Computed values

| Compound | Symmetry | Theory | Result |
|---|---|---|---|
| Ca3PdPt2 | Cmmm | DFT-r2SCAN | main component V_zz of the EFG tensor at Pd -0.85 ×10²¹ V/m²; EFG asymmetry parameter η at the Pd site 0.54; Pd quadrupolar coupling magnitude 13.5 MHz; highest-frequency Pd NQR line 3.86 MHz; main component V_zz of the EFG tensor at Pt 0.84 ×10²¹ V/m²; EFG asymmetry parameter η at the Pt site 0.89 |
| hexagonal Sn3PtPdRhLa3 | P-6, No. 174 | DFT-r2SCAN | main component V_zz of the EFG tensor at Pt 45.4 ×10²¹ V/m²; EFG asymmetry parameter η at the Pt site 0.00 |
| tetragonal Al2IrRhMn2Ti2 | P-4m2, No. 115 | DFT-r2SCAN | main component V_zz of the EFG tensor at Ir 5.45 ×10²¹ V/m²; EFG asymmetry parameter η at the Ir site 0.30; Ir quadrupolar coupling magnitude 108 MHz; highest-frequency Ir NQR line 54.6 MHz; EFG asymmetry parameter η at the Al site 0.08 |
| orthorhombic IrKTeO6 | Imma, No. 74 | DFT-r2SCAN | main component V_zz of the EFG tensor at Ir -30.5 ×10²¹ V/m²; EFG asymmetry parameter η at the Ir site 0.24 |
| Ba6Os2ON6 | R-3 | DFT-r2SCAN | main component V_zz of the EFG tensor at Os 37.8 ×10²¹ V/m²; EFG asymmetry parameter η at the Os site 0.09 |
| tetragonal AlZnAu2Y | I-4m2, No. 119 | DFT-r2SCAN | main component V_zz of the EFG tensor at Au -18.5 ×10²¹ V/m²; EFG asymmetry parameter η at the Au site 0.04; Au quadrupolar coupling magnitude 245 MHz; highest-frequency Au NQR line 122 MHz |
| hexagonal Al2RhLa6 | P-62m, No. 189 | DFT-r2SCAN | main component V_zz of the EFG tensor at Al 2.81 ×10²¹ V/m²; EFG asymmetry parameter η at the Al site 0.08; Al quadrupolar coupling magnitude 9.95 MHz; highest-frequency Al NQR line 2.98 MHz |
| orthorhombic Ga2AuMgBa | Imm2, No. 44 | DFT-r2SCAN | main component V_zz of the EFG tensor at Au 22.1 ×10²¹ V/m²; EFG asymmetry parameter η at the Au site 0.16; Au quadrupolar coupling magnitude 292 MHz; highest-frequency Au NQR line 147 MHz |
| Sr4AgAuN | Cmcm | DFT-r2SCAN | main component V_zz of the EFG tensor at Au 7.15 ×10²¹ V/m²; EFG asymmetry parameter η at the Au site 0.22; Au quadrupolar coupling magnitude 94.6 MHz; highest-frequency Au NQR line 47.7 MHz |
| BaAuZnGa2 | I-4m2 | DFT-r2SCAN | main component V_zz of the EFG tensor at Au 8.46 ×10²¹ V/m²; EFG asymmetry parameter η at the Au site 0.00 |
| Sr2YAu2 | P4/mbm | DFT-r2SCAN | main component V_zz of the EFG tensor at Au 6.59 ×10²¹ V/m²; EFG asymmetry parameter η at the Au site 0.58; Au quadrupolar coupling magnitude 87.2 MHz; highest-frequency Au NQR line 46.0 MHz |
| tetragonal AuPd9Sb2 | P4/mmm, No. 123 | DFT-r2SCAN | main component V_zz of the EFG tensor at Au 1.82 ×10²¹ V/m²; EFG asymmetry parameter η at the Au site 0.00; Au quadrupolar coupling magnitude 24.1 MHz; highest-frequency Au NQR line 12.1 MHz |
| tetragonal Pt2FeZr | P4/mmm, No. 123 | DFT-r2SCAN | main component V_zz of the EFG tensor at Pt -4.99 ×10²¹ V/m²; EFG asymmetry parameter η at the Pt site 0.93 |
| triclinic HgRb2B9Se9 | P-1, No. 2 | DFT-r2SCAN | main component V_zz of the EFG tensor at Hg 57.5 ×10²¹ V/m²; EFG asymmetry parameter η at the Hg site 0.32; Hg quadrupolar coupling magnitude 538 MHz; highest-frequency Hg NQR line 274 MHz |
| orthorhombic In3Ir | Pnma, No. 62 | DFT-r2SCAN | main component V_zz of the EFG tensor at Ir 3.13 ×10²¹ V/m²; EFG asymmetry parameter η at the Ir site 0.52; Ir quadrupolar coupling magnitude 61.9 MHz; highest-frequency Ir NQR line 32.3 MHz |
| rhombohedral IrMgF6 | R-3, No. 148 | DFT-r2SCAN | main component V_zz of the EFG tensor at Ir 45.4 ×10²¹ V/m²; EFG asymmetry parameter η at the Ir site 0.00 |
| tetragonal Pt9IrMn2 | P4/mmm, No. 123 | DFT-r2SCAN | main component V_zz of the EFG tensor at Ir -1.27 ×10²¹ V/m²; EFG asymmetry parameter η at the Ir site 0.00 |
| orthorhombic IrNiMo | Imm2, No. 44 | DFT-r2SCAN | main component V_zz of the EFG tensor at Ir 9.86 ×10²¹ V/m²; EFG asymmetry parameter η at the Ir site 0.47; Ir quadrupolar coupling magnitude 195 MHz; highest-frequency Ir NQR line 101 MHz |
| Ti2Co2Pt | P4/mbm | DFT-r2SCAN | main component V_zz of the EFG tensor at Pt 20.4 ×10²¹ V/m²; EFG asymmetry parameter η at the Pt site 0.00 |
| tetragonal Zn3Pt4Sr2Si | P-4m2, No. 115 | DFT-r2SCAN | main component V_zz of the EFG tensor at Si -0.58 ×10²¹ V/m² |
| tetragonal Al2PtEuGe | I4mm, No. 107 | DFT-r2SCAN | main component V_zz of the EFG tensor at Ge -0.54 ×10²¹ V/m²; EFG asymmetry parameter η at the Ge site 0.21 |
| CaLaIr4Ga4 | P4/mmm | DFT-r2SCAN | main component V_zz of the EFG tensor at Ir 19.1 ×10²¹ V/m²; EFG asymmetry parameter η at the Ir site 0.02; Ir quadrupolar coupling magnitude 378 MHz; highest-frequency Ir NQR line 189 MHz |
| orthorhombic ZnIr2Sc2 | Immm, No. 71 | DFT-r2SCAN | main component V_zz of the EFG tensor at Ir -41.1 ×10²¹ V/m²; EFG asymmetry parameter η at the Ir site 0.70 |
| orthorhombic IrMgSr | Pnma, No. 62 | DFT-r2SCAN | main component V_zz of the EFG tensor at Ir -11.4 ×10²¹ V/m²; EFG asymmetry parameter η at the Ir site 0.12; Ir quadrupolar coupling magnitude 225 MHz; highest-frequency Ir NQR line 113 MHz |